Simulation summary

Cd4Zn2Se3S3 in Pm, 1 + 1 superlattice | revPBE+D3(BJ) | reciprocal of the direction-averaged inverse hole effective mass 0.279 m₀
CuGaSeS in P-4, 2 + 2 superlattice | PBE | reciprocal of the direction-averaged inverse hole effective mass 0.181 m₀ | shear modulus (VRH average) 31.98 GPa | VRH Young's modulus 82.80 GPa | Poisson's ratio from the Hill-averaged bulk and shear moduli 0.294 | polycrystalline longitudinal sound velocity 4.749 km/s | shear sound speed (polycrystalline) 2.564 km/s